RPBE on r2SCAN geometries run on single interstitial Ta atom in a-Ti₃₇Al₂₇C₃₆, atom relaxed after insertion at the largest voids, unweighted mean over sites (remark: not checked against measurements; a learned potential made the glass) finished: solution energy relative to bulk Ta = 0.10 eV
PBEsol on rescaled r2SCAN geometries run on tantalum nitride (P6̄m2), one S atom captured by the Ta monovacancy, Ta vacancy creation plus S insertion beside 2 N, chemical potentials set by S₂ gas and pure tantalum (remark: not checked against measurements) finished: energy of solution ΔE_sol (ZPE not included) = 5.08 eV, heat of solution with the ZPE correction calculated in r2SCAN = 5.10 eV
r²SCAN run on zirconium diboride (P6/mmm), O interstitial, ground-state configuration, O adjacent to 2 B, O₂ gas as the O reservoir (remark: not checked against measurements) finished: energy of solution ΔE_sol (ZPE not included) = 1.28 eV, heat of solution with zero-point correction = 1.36 eV
RPBE on r2SCAN geometries run on dimolybdenum carbide (Pbcn), Sn-for-C substitution, Δμi ≤ 0 and vacancy E_f ≥ 0 as the only bounds on the rich limits, no limits from other compounds (remark: not checked against measurements) finished: defect formation energy of dissolved Sn, Mo-rich chemical potentials, bulk Sn reference = 6.86 eV, defect formation energy of dissolved Sn, C-rich chemical potentials, bulk Sn reference = 7.41 eV
r²SCAN run on TiSi (Pnma), interstitial Ga (remark: not checked against measurements; it pushes an atom of Si off its site) finished: solution energy of Ga relative to bulk Ga = 4.18 eV
RPBE on rescaled r2SCAN geometries run on AlTa₂C (P6₃/mmc), one B atom captured by the Al monovacancy, B coordination: 4 Al + 6 Ta, incl. E_f(V_Al) vs. elemental Al, B source: B₂H₆, H₂ released (remark: not checked against measurements) finished: energy of solution ΔE_sol (ZPE not included) = 2.63 eV, heat of solution with the ZPE correction calculated in r2SCAN = 2.25 eV
RPBE on r2SCAN geometries run on iridium monosilicide (Pnma), Mn interstitial (remark: not checked against measurements) finished: solution energy of Mn relative to bulk Mn = 1.38 eV
r2SCAN on r2SCAN+rVV10 geometries run on amorphous Ga₂O₃ network, one Kr atom, most stable site in a single supercell, center 2.22 Å from the nearest unperturbed host atom, shortest guest–host distance d(Kr–O) = 2.75 Å (remark: not checked against measurements; a learned potential made the glass) finished: E_sol (vs. free gas, < 0 if bound) = 1.90 eV
r2SCAN+rVV10 on rescaled r2SCAN geometries run on titanium carbide (Fm3̄m), one P atom captured by the C monovacancy, P coordination: 6 Ti, incl. E_f(V_C) vs. elemental C, P source: PH₃, H₂ released (remark: not checked against measurements) finished: energy of solution ΔE_sol (ZPE not included) = 0.93 eV, heat of solution with the ZPE correction calculated in r2SCAN = 0.77 eV
optB86b-vdW on r2SCAN geometries run on rhodium aluminide (Pm3̄m), Zr-for-Rh substitution, Δμi ≤ 0 and vacancy E_f ≥ 0 as the only bounds on the rich limits, no limits from other compounds (remark: not checked against measurements; may not be converged with the cell's size) finished: defect formation energy of dissolved Zr, Rh-rich chemical potentials, bulk Zr reference = 2.99 eV, defect formation energy of dissolved Zr, Al-rich chemical potentials, bulk Zr reference = 1.26 eV
optB86b-vdW on r2SCAN geometries run on TaC (Fm-3m), Re on Ta's site, rich limits set by the pure elements or spontaneous vacancies, ignoring other compounds (remark: not checked against measurements) finished: defect formation energy of dissolved Re, Ta-rich chemical potentials, bulk Re reference = 2.07 eV, defect formation energy of dissolved Re, C-rich chemical potentials, bulk Re reference = 1.47 eV
optB86b-vdW on r2SCAN geometries run on MoP (P-6m2), Si on P's site, rich limits set by the pure elements or spontaneous vacancies, ignoring other compounds (remark: not checked against measurements) finished: defect formation energy of dissolved Si, Mo-rich chemical potentials, bulk Si reference = -0.64 eV, defect formation energy of dissolved Si, P-rich chemical potentials, bulk Si reference = 0.73 eV